* trigonal AlPSiS (space group P3m1): DFT-LDA electron effective mass m* 0.47 m_0
* monoclinic Bi$_{3}$SbO$_{2}$S$_{4}$ (space group Cm): GGA-PBEsol electron effective mass m* 0.25 m_0
* monoclinic Zr$_{3}$SSe$_{5}$ (space group Cm): r2SCAN+D3(BJ) (remark: doubtful) electron effective mass m* 0.54 m_0
* rhombohedral As$_{3}$SeS$_{2}$Cl$_{3}$ (space group R3): r2SCAN+D3(BJ) electron effective mass m* 0.42 m_0
* trigonal cesium lead thallium bromide CsPbTlBr$_{6}$ (space group P312): GGA-PBEsol electron effective mass m* 1.21 m_0
* orthorhombic magnesium tantalum selenide MgTa$_{2}$Se$_{4}$ (space group Pnnm): r²SCAN electron effective mass m* 0.54 m_0
* monoclinic Y$_{2}$C$_{3}$N$_{6}$ (space group C2/m): BLYP electron effective mass m* 0.80 m_0
* tetragonal Na$_{4}$Rb$_{2}$Cs$_{2}$Se$_{3}$S (space group I4mm): r²SCAN electron effective mass m* 0.28 m_0
* NaCu3ZrSe2S2 (space group Cmm2): LMBJ electron effective mass m* 1.34 m_0
* rhombohedral magnesium aluminum gallium oxide Mg$_{2}$AlGa$_{3}$O$_{8}$ (space group R-3m): GGA-PBEsol electron effective mass m* 0.30 m_0
* monoclinic manganese gold oxide MnAuO$_{3}$ (space group P2$_{1}$/m): r²SCAN (remark: not the ground state) electron effective mass m* 1.31 m_0
* orthorhombic Ba$_{4}$TeSeH$_{4}$ (space group Cmmm): DFT-LDA electron effective mass m* 0.43 m_0
* orthorhombic MoSSe (space group Pnnm), two-dimensional structure, 3-layer: rVV10 (remark: doubtful) electron effective mass m* 0.70 m_0
* monoclinic Sn$_{2}$Zr$_{2}$S$_{7}$Se (space group Pm): r2SCAN+rVV10 (remark: doubtful: the gap is so narrow that the bands may be inverted) electron effective mass m* 0.53 m_0
* cubic intermetallic ZrRuIrAl (space group F-43m): r²SCAN (remark: doubtful: the gap is so narrow that the bands may be inverted) electron effective mass m* 0.11 m_0
* monoclinic calcium tin bromide CaSn$_{2}$Br$_{6}$ (space group C2/m), two-dimensional structure, 3-layer: HSE electron effective mass m* 0.43 m_0